Simulation summary

Formula & Symmetry & System & Theory & Remark & Result \\
\hline
Cu2HgGeSeS3 & Cm & - & GW (G₀W₀@HSE06) & - & calculated band gap 1.16 eV \\
CsCr$_4$VSe$_8$ & P$\bar{1}$ & - & r2SCAN & - & saturation magnetic polarisation J$_s$ 0.52 T \\
Sc$_3$Ga$_5$O$_{12}$ & Ia$\bar{3}$d & Ga-on-Sc antisite, under the most favorable growth conditions for the defect & r²SCAN with HSE06 band edges & - & formation energy at the VBM for charge state +3 -0.68 eV; formation energy at the VBM for charge state +1 0.30 eV \\
ordered Cd$_{0.8}$Zn$_{0.2}$Te & R3m & - & HSE06 + SOC & - & carrier concentration n = p in the undoped material at 600 K 3.9e+13 cm⁻³ \\
Ti$_4$NbMn$_5$ & P4/mmm & - & r²SCAN + SOC & - & magnetocrystalline anisotropy constant -0.22 MJ/m³; MAE -0.064 meV per magnetic atom \\
rhombohedral LaAlO3 & R-3c & Al vacancy & HSE06 & the host may rearrange around v_Al(+2); a lower state of v_Al(+2) may be missing; shallow levels aren't counted & max. stable charge state 2 e \\
Ba$_4$Hf$_3$O$_{10}$ & I4/mmm & vanadium replacing Hf, lattice site 4e (0, 0, 0.14), growth environment where the defect forms most readily & r²SCAN with HSE06 band edges & - & formation energy at the VBM for charge state +1 -1.77 eV; formation energy at the VBM for charge state 0 0.56 eV; formation energy at the VBM for charge state -1 3.83 eV; formation energy at the VBM for charge state -2 7.99 eV \\
HgNi2S3 & P-3m1 & - & r2SCAN & - & main component V$_{zz}$ of the EFG tensor at Hg -15.2 ×10²¹ V/m²; (V$_{xx}$ − V$_{yy}$)/V$_{zz}$ at the Hg site 0.00; Hg quadrupolar coupling magnitude 142 MHz; frequency of the uppermost Hg NQR line 70.9 MHz \\
ZrNiRhAu & Pmmm & 197Au Mössbauer parameters & r2SCAN & - & quadrupolar splitting for Au 1.07 mm/s; main component V$_{zz}$ of the EFG tensor at Au 9.93 ×10²¹ V/m²; (V$_{xx}$ − V$_{yy}$)/V$_{zz}$ at the Au site 0.30 \\
bcc tungsten(110)/bismuth stannate (110) interface & - & - & r²SCAN+rVV10 with HSE06 band edges & this method failed a lab check: a barrier's change between two metals on one substrate & n-type Schottky barrier height 0.68 eV \\
Pd$_4$Pt$_3$Ag & C2/m & - & r2SCAN & - & main component V$_{zz}$ of the EFG tensor at Ag 0.58 ×10²¹ V/m² \\
Pb$_5$I$_2$F$_8$ & R3m & holes in the valence band & r²SCAN + SOC & - & peak τ-scaled power factor σS²/τ at room temperature 3.1 ×10¹⁰ W/(m K² s); peak τ-scaled power factor σS²/τ at 600 K 8.5 ×10¹⁰ W/(m K² s); peak τ-scaled power factor σS²/τ at 900 K 15 ×10¹⁰ W/(m K² s) \\